1. PtPd₂In (#123), gold incorporated on the palladium sublattice (Au_Pd), Au doping level: 6.25%: AM05 N(E) within ~0.4 eV of E_F 0.738 states/eV per atom